YZn₄Zr (Pmmm) / DFT (r2SCAN) / unscreened free-carrier plasma energy ħω_p 4.23 eV / lowest principal unscreened plasma frequency 3.54 eV / first (lowest) plasmon energy 14.33 eV / negative of the ratio of the real to the imaginary part of the permittivity at 633 nm 0.37 / solar energy absorption of an opaque layer 45 % / daylight transmittance of a 10 nm film 40 %
Cu3Sn (Pm-3m) / DFT (r2SCAN) / unscreened free-carrier plasma energy ħω_p 8.34 eV / first (lowest) plasmon energy 15.53 eV / negative of the ratio of the real to the imaginary part of the permittivity at 633 nm 2.0 / solar energy absorption of an opaque layer 23 % / daylight transmittance of a 10 nm film 36 % / average interband ε₂ between 800 and 2500 nm 25
CaPd₉Sc₂ (R-3m) / DFT (r2SCAN) / unscreened free-carrier plasma energy ħω_p 3.43 eV / lowest principal unscreened plasma frequency 2.54 eV / first (lowest) plasmon energy 8.67 eV / negative of the ratio of the real to the imaginary part of the permittivity at 633 nm 0.32 / solar energy absorption of an opaque layer 38 % / daylight transmittance of a 10 nm film 26 %
Ba₂C (P4/mmm) / DFT (r2SCAN) / unscreened free-carrier plasma energy ħω_p 1.90 eV / lowest principal unscreened plasma frequency 1.48 eV / negative of the ratio of the real to the imaginary part of the permittivity at 633 nm 0.44 / solar energy absorption of an opaque layer 56 % / daylight transmittance of a 10 nm film 65 % / hyperbolic window width 0.00 eV
AgBa₂In₂ (C2/m) / DFT (r2SCAN) / unscreened free-carrier plasma energy ħω_p 2.12 eV / lowest principal unscreened plasma frequency 1.94 eV / first (lowest) plasmon energy 9.16 eV / negative of the ratio of the real to the imaginary part of the permittivity at 633 nm 0.13 / solar energy absorption of an opaque layer 46 % / daylight transmittance of a 10 nm film 37 %
BTaV₂ (Cmcm) / DFT (r2SCAN) / unscreened free-carrier plasma energy ħω_p 3.54 eV / lowest principal unscreened plasma frequency 2.80 eV / first (lowest) plasmon energy 21.96 eV / solar energy absorption of an opaque layer 43 % / daylight transmittance of a 10 nm film 20 % / hyperbolic window width 0.00 eV
P₂Pt₈Sr (C2/m) / DFT (r2SCAN) / unscreened free-carrier plasma energy ħω_p 3.86 eV / lowest principal unscreened plasma frequency 3.00 eV / negative of the ratio of the real to the imaginary part of the permittivity at 633 nm 0.22 / solar energy absorption of an opaque layer 39 % / daylight transmittance of a 10 nm film 25 % / hyperbolic window width 0.00 eV
AlCoGa₄ (I4/mcm) / DFT (r2SCAN) / unscreened free-carrier plasma energy ħω_p 2.94 eV / lowest principal unscreened plasma frequency 2.75 eV / first (lowest) plasmon energy 15.63 eV / solar energy absorption of an opaque layer 40 % / daylight transmittance of a 10 nm film 10 % / hyperbolic window width 0.00 eV
BaMg2Sn2 (P4/nmm) / DFT (r2SCAN) / unscreened free-carrier plasma energy ħω_p 3.04 eV / lowest principal unscreened plasma frequency 0.63 eV / first (lowest) plasmon energy 11.17 eV / solar energy absorption of an opaque layer 52 % / daylight transmittance of a 10 nm film 20 % / hyperbolic window width 0.24 eV
AlPd₂Zn₃ (C2/c) / DFT (r2SCAN) / unscreened free-carrier plasma energy ħω_p 6.37 eV / lowest principal unscreened plasma frequency 4.92 eV / first (lowest) plasmon energy 15.55 eV / negative of the ratio of the real to the imaginary part of the permittivity at 633 nm 0.58 / solar energy absorption of an opaque layer 33 % / daylight transmittance of a 10 nm film 30 %
Pt₇Sb₄Sm₃ (C2/m) / DFT (r2SCAN) / unscreened free-carrier plasma energy ħω_p 3.21 eV / lowest principal unscreened plasma frequency 2.31 eV / first (lowest) plasmon energy 13.60 eV / solar energy absorption of an opaque layer 47 % / daylight transmittance of a 10 nm film 24 % / hyperbolic window width 0.00 eV
Au₄La₃Zn₇ (C2/m) / DFT (r2SCAN) / unscreened free-carrier plasma energy ħω_p 3.41 eV / lowest principal unscreened plasma frequency 2.68 eV / first (lowest) plasmon energy 12.49 eV / negative of the ratio of the real to the imaginary part of the permittivity at 633 nm 0.47 / solar energy absorption of an opaque layer 34 % / daylight transmittance of a 10 nm film 25 %
OTa₆ (C2/m) / DFT (r2SCAN) / unscreened free-carrier plasma energy ħω_p 4.18 eV / lowest principal unscreened plasma frequency 3.13 eV / first (lowest) plasmon energy 21.52 eV / solar energy absorption of an opaque layer 42 % / daylight transmittance of a 10 nm film 20 % / hyperbolic window width 0.00 eV
GeNiP₃ (Cc) / DFT (r2SCAN) / unscreened free-carrier plasma energy ħω_p 3.72 eV / lowest principal unscreened plasma frequency 2.91 eV / first (lowest) plasmon energy 19.64 eV / solar energy absorption of an opaque layer 51 % / daylight transmittance of a 10 nm film 28 % / hyperbolic window width 0.00 eV
GaNi₄Sn₃Y₂ (P-4m2) / DFT (r2SCAN) / unscreened free-carrier plasma energy ħω_p 4.49 eV / lowest principal unscreened plasma frequency 3.53 eV / first (lowest) plasmon energy 14.82 eV / negative of the ratio of the real to the imaginary part of the permittivity at 633 nm 0.23 / solar energy absorption of an opaque layer 42 % / daylight transmittance of a 10 nm film 38 %
Ag₄La₃Si₄ (Immm) / DFT (r2SCAN) / unscreened free-carrier plasma energy ħω_p 2.64 eV / lowest principal unscreened plasma frequency 1.94 eV / first (lowest) plasmon energy 13.41 eV / solar energy absorption of an opaque layer 51 % / daylight transmittance of a 10 nm film 23 % / hyperbolic window width 0.00 eV
Nb4NiRh4 (I4/mmm) / DFT (r2SCAN) / unscreened free-carrier plasma energy ħω_p 3.35 eV / lowest principal unscreened plasma frequency 3.17 eV / first (lowest) plasmon energy 10.13 eV / solar energy absorption of an opaque layer 38 % / daylight transmittance of a 10 nm film 11 % / hyperbolic window width 0.00 eV
In₃ScZr₁₂ (P4/mmm) / DFT (r2SCAN) / unscreened free-carrier plasma energy ħω_p 2.68 eV / lowest principal unscreened plasma frequency 2.34 eV / first (lowest) plasmon energy 15.78 eV / negative of the ratio of the real to the imaginary part of the permittivity at 633 nm 0.23 / solar energy absorption of an opaque layer 38 % / daylight transmittance of a 10 nm film 23 %
CuMoNb₂ (P4/mmm) / DFT (r2SCAN) / unscreened free-carrier plasma energy ħω_p 5.20 eV / lowest principal unscreened plasma frequency 5.06 eV / first (lowest) plasmon energy 12.62 eV / negative of the ratio of the real to the imaginary part of the permittivity at 633 nm 0.06 / solar energy absorption of an opaque layer 38 % / daylight transmittance of a 10 nm film 17 %
BiPt₉Sc₂ (P4/mmm) / DFT (r2SCAN) / unscreened free-carrier plasma energy ħω_p 2.63 eV / lowest principal unscreened plasma frequency 2.27 eV / first (lowest) plasmon energy 12.27 eV / solar energy absorption of an opaque layer 41 % / daylight transmittance of a 10 nm film 12 % / hyperbolic window width 0.00 eV
Pd3Pt2Ag3 (Immm) / DFT (r2SCAN) / unscreened free-carrier plasma energy ħω_p 5.35 eV / lowest principal unscreened plasma frequency 4.55 eV / first (lowest) plasmon energy 22.35 eV / negative of the ratio of the real to the imaginary part of the permittivity at 633 nm 0.62 / solar energy absorption of an opaque layer 31 % / daylight transmittance of a 10 nm film 26 %
Al₂Gd₃Ni₆ (Im-3m) / DFT (r2SCAN) / unscreened free-carrier plasma energy ħω_p 2.28 eV / first (lowest) plasmon energy 14.01 eV / negative of the ratio of the real to the imaginary part of the permittivity at 633 nm 0.31 / solar energy absorption of an opaque layer 40 % / daylight transmittance of a 10 nm film 22 % / average interband ε₂ between 800 and 2500 nm 44
AgGa (Pmmn) / DFT (r2SCAN) / unscreened free-carrier plasma energy ħω_p 7.35 eV / lowest principal unscreened plasma frequency 6.83 eV / first (lowest) plasmon energy 10.97 eV / negative of the ratio of the real to the imaginary part of the permittivity at 633 nm 1.2 / solar energy absorption of an opaque layer 22 % / daylight transmittance of a 10 nm film 18 %
InMg₂Pt₂ (P4/mbm) / DFT (r2SCAN) / unscreened free-carrier plasma energy ħω_p 5.61 eV / lowest principal unscreened plasma frequency 4.47 eV / first (lowest) plasmon energy 11.99 eV / negative of the ratio of the real to the imaginary part of the permittivity at 633 nm 1.1 / solar energy absorption of an opaque layer 27 % / daylight transmittance of a 10 nm film 26 %